Calculated properties

## clean TiN(100) surface, reaction [C4H3S]* + Mo(CO)6 → [C4H3S]Mo(CO)5* + CO at a full inhibitor layer of thiophene (bound by thiophene → C4H3S* + ½ H2; 3.9 per nm²), 1.78 nm² supercell
optB88-vdW//r²SCAN+rVV10 results
remark: not checked against measurements
ΔE‡ relative to the separated reactants: 0.52 eV

## clean ruthenium (0001) surface, reaction C2H5S* + H2 → C2H6S + H* at a full inhibitor layer of diethyl sulfide (bound by Et2S → C2H5S* + C2H5*; 2.5 per nm²), surface cell area 1.57 nm², p = 10 Pa
transition-state theory on optB88-vdW//r²SCAN+rVV10 results
remark: r2SCAN+rVV10 missed its lab check on layers' densities and losses; a bond of the adsorbed molecule is much longer than in the gas; the loss may only thin the layer; the reference surface relaxed to a lower form
log₁₀ of the net reaction rate per surface site (s⁻¹) at 150 °C, side reactions ignored: -11.3
log₁₀ of the net reaction rate per surface site (s⁻¹) at 250 °C, side reactions ignored: -7.7
log₁₀ of the net reaction rate per surface site (s⁻¹) at 350 °C, side reactions ignored: -5.3
log₁₀ of the net reaction rate per surface site (s⁻¹) at 450 °C, side reactions ignored: -3.7

## amorphous HfO2 film surface with an areal OH density of 6.7/nm², reaction O-H* + LaCp3 → O-La(C5H5)2* + CpH (LaCp3 = tris(cyclopentadienyl)lanthanum), surface cell area 1.19 nm², p = 10 Pa
transition-state theory on ωB97M-V//r²SCAN+rVV10 results
remark: r2SCAN+rVV10 missed its lab check on sticking probabilities; one patch of a glass that a learned potential made
activation energy of the reaction from the adsorbed state, from the local Arrhenius slope at 250 °C: 0.50 eV
log10 of the rate constant from the adsorbed state in s⁻¹ at 250 °C: 7.8
log10(k_−1/s⁻¹) for the reverse step at 250 °C: 5.0
log10 of the fraction of impinging molecules that react at 250 °C: 0.0

## α-cristobalite SiO2(101) slab terminated with OCH3 at 4.9 groups/nm², reaction Mo(CO)6 → Mo(CO)5* + CO, surface cell area 1.63 nm², p = 10 Pa
transition-state theory on rev-vdW-DF2//r²SCAN+rVV10 results
remark: this method missed its lab check on sticking probabilities; a lower, reacted state exists
activation energy of the reaction from the adsorbed state, from the local Arrhenius slope at 250 °C: 1.41 eV
log10 of the rate constant from the adsorbed state in s⁻¹ at 250 °C: -0.8
log10(k_−1/s⁻¹) for the reverse step at 250 °C: 9.7
log10 of the fraction of impinging molecules that react at 250 °C: -15.2